r2SCAN meta-GGA gives BaAl2Si2 [Cmcm] (r2SCAN structure, axes a < c < b) an average Fermi velocity of 5.81 ×10⁵ m/s.

rev-vdW-DF2 gives the Al[N(CH3)2]2F adsorbate on the Al-terminated RuAl(100) slab a d(Al–F) in the adsorbate of 1.83 Å.

PBEsol ΔSCF on r2SCAN+rVV10 geometries predicts that a Si atom (in C3H7Cl2Si; bonded to C and 2 Cl, and to O of the surface) of reacted Si(nPr)Cl3 (split into C3H7Cl2Si (on O) and Cl (on Si)) on dehydrated a-SiO2 (strained, exposed Si sites, 1.4 free OH nm⁻²) (surface coverage 0.69 nm⁻²) (remark: not checked against measurements; one small patch, and a learned potential made the glass; the surface is metastable, as it has a lower form; other products may be lower) has a core-level Si 2p3/2 binding-energy shift (relative to Si bonded to C and 3 Cl in gaseous Si(nPr)Cl3) of -0.59 eV.

transition-state theory on rev-vdW-DF2//r2SCAN+rVV10 gives butanethiol adsorbed on Si0.5Ge0.5(100), with OH on each dimer's Si and H on its Ge, on alternate sides of the row (1.22 nm² supercell) (remark: not checked against measurements; one random arrangement of the alloy) an Arrhenius parameter E_a of molecular desorption at 250 °C of 0.53 eV, a 150 °C rate constant for desorption as the intact molecule, as log10(k/s⁻¹) of 10.9, a 250 °C rate constant for desorption as the intact molecule, as log10(k/s⁻¹) of 12.2 and a 350 °C rate constant for desorption as the intact molecule, as log10(k/s⁻¹) of 13.0.

transition-state theory on r2SCAN-D4//ωB97M-V predicts that the gas-phase reaction AlHMe2 + HF → AlMe2F + H2 (remark: not checked against measurements; the reactants first form a complex; the barrier from the reactants' complex may be much higher; at the collision or kT/h limit) has a log10 of the rate per molecule in s⁻¹ at a co-reactant partial pressure of 100 Pa and 200 °C of 7.0, a log10 of the rate per molecule in s⁻¹ at a co-reactant partial pressure of 100 Pa and 300 °C of 7.0 and a log10 of the rate per molecule in s⁻¹ at a co-reactant partial pressure of 100 Pa and 400 °C of 6.9.

r2SCAN+rVV10 predicts that one Ni atom on free-standing monolayer 1H-MoS2 with a vacancy of one Mo and three of its S neighbours (cut from the upper face) (remark: not checked against measurements; the atom falls into the opening, which then holds it; leaving the opening costs more) has a crossing barrier from the upper face to the lower face, with the landed adatom as initial state of 0.00 eV and an activation energy for passing through the sheet from below, starting from the landing site of 0.00 eV.

r2SCAN ΔSCF on r2SCAN+rVV10 geometries predicts that an O atom (in C4H9O; bonded to C, and to Si of the surface) of reacted butanal (turned into C4H9O (with H from the slab, on Si)) on Si(100)-(2×1), with one H on each dimer atom (coverage 0.85 per nm²) (remark: other products may be lower) has an O 1s binding energy (referenced to the vacuum level of the adsorbate-free surface, calibrated to one measured line) of 536.18 eV.

HSE06 hybrid DFT predicts that an interstitial iron atom in B-tantala [C2/c, #15] has a minimum Fe–O interatomic distance in charge state +6 of 1.79 Å, a minimum Fe–O interatomic distance in charge state +3 of 1.91 Å, a minimum Fe–O interatomic distance in charge state +2 of 1.95 Å, a minimum Fe–O interatomic distance in charge state +1 of 1.99 Å and a minimum Fe–O interatomic distance in charge state 0 of 1.98 Å.

r2SCAN with HSE06 band edges + a polaron self-interaction correction gives Sn on Ta's site in ferroelectric LiTaO3 [R3c] (remark: this method missed its lab check on levels) a ZPL position for electron capture by a center of charge 0 of 4.24 eV, a lattice relaxation energy for electron capture by the 0 charge state of 1.38 eV, an average phonon energy for electron capture in charge state 0 of 54 meV, a lower bound to the Huang-Rhys S factor for electron capture at a centre in charge state 0 of 25.5, a classical barrier height E_b for radiationless electron capture at defect charge 0 of 1.47 eV and a luminescence band width at room temperature for capture of an electron by the defect with charge 0 of 0.73 eV.

r2SCAN meta-GGA predicts that an H atom (neighbours In at 1.89 Å (which has 5 O), In at 1.97 Å (5 O); nearest O at 2.52 and 2.57 Å) at interstitial H (charge -1; as H on metal; nearest metals In at 1.9 Å, In at 2.0 Å, Ga at 3.0 Å, In at 3.1 Å and In at 3.4 Å) in amorphous In-Ga oxide (In:Ga = 3:1) (remark: such values missed their lab check, which had only other elements; a learned potential made the glass; usually not the lowest form at this charge; includes a lasting rearrangement of the glass) has a C_Q(²H) of 0.060 MHz and a quadrupolar asymmetry parameter η_Q of 0.07.

r2SCAN with HSE06 band edges gives an interstitial ruthenium atom in PZT 50/50 (Pb2ZrTiO6) [R3m, #160] (dopant-favourable growth limit, μ_Ru − μ_Ru(elemental) = 0 eV) (remark: a lower state may be missing; an unsure finite-size correction; not checked against measurements) an E_f(q = +5, E_F = E_VBM) of -5.32 eV.

scalar-relativistic Hartree-Fock gives an isolated pair of neutral P and Cl atoms (lowest electronic state found, relative to the separate atoms) (remark: not checked against measurements) an energy relative to the separated atoms at R = 0.15 Å of 9237.7 eV, an energy relative to the separated atoms at R = 0.2 Å of 5332.4 eV, an energy relative to the separated atoms at R = 0.25 Å of 3355.1 eV, an energy relative to the separated atoms at R = 0.3 Å of 2280.5 eV, an energy relative to the separated atoms at R = 0.35 Å of 1660.5 eV and an energy relative to the separated atoms at R = 0.4 Å of 1209.3 eV.

HSE06 hybrid DFT gives a vacancy–germanium defect pair (V(O)–Ge(Zr)) in baddeleyite (zirconium dioxide) (charge-state-specific ground-state geometry) (remark: the supercell may bias an open shell's anisotropy; not checked against measurements) a ΔE^f (q = -1, E_F = E_v, hydrostatic, ΔV/V_0 = -1.5%) of 71 meV, a ΔE^f (q = -1, E_F = E_v, hydrostatic, ΔV/V_0 = +1.5%) of -60 meV, an E_form(ε_biax = -2%) − E_form(ε_biax = 0), (001) plane, q = -1, E_F = E_V of 121 meV, an E_form(ε_biax = +2%) − E_form(ε_biax = 0), (001) plane, q = -1, E_F = E_V of -192 meV, a ΔE_f (q = -1, E_F = E_VBM) at -1% strain under uniaxial stress along [100] of 64 meV and a ΔE_f (q = -1, E_F = E_VBM) at +1% strain under uniaxial stress along [100] of -68 meV.

r2SCAN meta-GGA gives an In atom (with a share of the trapped electrons; neighbours O at 2.07, 2.12, 2.17 and 2.50 Å; nearest metal In at 2.89 Å; 1.9 Å from the defect) at an O vacancy holding one H (charge -1; as H on metal; the missing O was bonded to 3 In; nearest metals In at 1.4 Å, In at 1.9 Å, In at 2.3 Å, In at 3.1 Å and In at 3.8 Å) in In2O3 in the amorphous phase (remark: such values missed their lab check, which had only other elements; a learned potential made the glass; metals trap two of the electrons, and in HSE06 such forms are almost never as stable as charge +1; the sign means little, as η is near 1) a ¹¹⁵In quadrupole coupling C_Q (eQV_zz/h) of -157 MHz and a quadrupolar asymmetry parameter η_Q of 0.97.

r2SCAN+rVV10 gives the reaction Al* + 3 F* + 2 HI(g) → Al vacancy + AlFI2(g) + 2 HF(g) at a top Al atom (originally bonded to 4 F and 2 O) on glassy AlOF (for a reconstructed variant of the surface, lateral cell area 1.39 nm²) (remark: this method missed its lab check on which materials etch; one site of one small amorphous model) an energy change of the overall reaction per etched atom of 6.23 eV.

rev-vdW-DF2 predicts that CN on Rh(111) has a shortest C–Rh bond length between adsorbate and surface of 1.93 Å, a shortest N–Rh bond length between adsorbate and surface of 2.33 Å and a d(C–N) in the adsorbate of 1.23 Å.